First-principles data

BaNb<sub>2</sub>O<sub>6</sub> (barium metaniobate) [P4] / derived from the study of a defect (r2SCAN, against HSE06's band edges), and from the study of self-trapping (r2SCAN, with the carrier's self-interaction removed) / energy to replace an electron hole with H⁺: -1.96 eV
Ba<sub>2</sub>O<sub>5</sub>W [Pnma] / derived from the study of a defect (r2SCAN, against HSE06's band edges), and from the study of self-trapping (r2SCAN, with the carrier's self-interaction removed) / energy to replace an electron hole with H⁺: -1.19 eV
GaLiO<sub>13</sub>Sn<sub>2</sub>Ta<sub>2</sub>Zr [C222<sub>1</sub>], hydrogen at an interstitial site (H<sub>i</sub>) / derived from the study of a defect (r2SCAN, against HSE06's band edges), and from the study of self-trapping (r2SCAN, with the carrier's self-interaction removed) / energy to replace an electron hole with H⁺: -1.87 eV
Ba<sub>2</sub>HfO<sub>4</sub> [I4/mmm] / derived from the study of a defect (r2SCAN, against HSE06's band edges), and from the study of self-trapping (r2SCAN, with the carrier's self-interaction removed) / energy to replace an electron hole with H⁺: -1.16 eV